{"formula": "SrAcGaO4", "sg": "I4mm", "case": "in the SrAcAlO4 lattice", "xc": "PBEsol", "remark": "without LO-TO splitting", "top optical phonon [cm⁻¹]": 683}
{"formula": "Ag3Cu", "sg": "Pm-3m", "xc": "EAM (force field)", "remark": "without LO-TO splitting", "top optical phonon [cm⁻¹]": 187}
{"formula": "stannite Cu2ZnGeTe4", "case": "-0.75% [100] uniaxial strain", "xc": "PBEsol", "remark": "without LO-TO splitting", "top optical phonon [cm⁻¹]": 221}
{"formula": "HfNiC", "sg": "P-62m", "xc": "SevenNet-l3i5 (machine-learned potential)", "remark": "without LO-TO splitting", "top optical phonon [cm⁻¹]": 482}
{"formula": "CuAl3As2Te2", "sg": "P-4m2", "xc": "r2SCAN", "remark": "without LO-TO splitting", "top optical phonon [cm⁻¹]": 378}
{"formula": "Mg3Zn4Se7", "sg": "R3", "xc": "PET-OMat-S (machine-learned potential)", "remark": "without LO-TO splitting", "top optical phonon [cm⁻¹]": 287}
{"formula": "Lu2OSeF2", "sg": "R-3m", "case": "in the La2OSeF2 lattice", "xc": "HSE06", "remark": "without LO-TO splitting", "top optical phonon [cm⁻¹]": 532}
{"formula": "BaSrZn2In2", "sg": "P-3m1", "xc": "HSE06", "remark": "without LO-TO splitting", "top optical phonon [cm⁻¹]": 147}